Computed values

* electron-induced heterolytic cleavage ZnCl(NiPr2) → Zn(NiPr2)⁺ + Cl⁻ in the gas phase: ωB97M-V//ωB97X-D3(BJ) (remark: not checked against measurements; a ground state's spin is unsure) reaction threshold energy from thermochemistry at 0 K 8.09 eV